compound, system, functional, remark, Zn-O bond length (min) [Å], largest bonded Zn–O distance [Å]
hydroxylated (0001) surface of wurtzite ZnO with 5.6 bridging OH groups per nm², "surface Zn atom (bonded to 4 O; 1.3 Å below the adsorbate-free surface's top heavy atom; one of 2 alike) beside the adsorbed product of the step O-H* + ZnMe2 → O-ZnMe* + CH4, surface coverage 0.92 nm⁻²", r2SCAN+rVV10, the slab has an unscreened polarization field; the product may have lower forms, 1.96, 2.04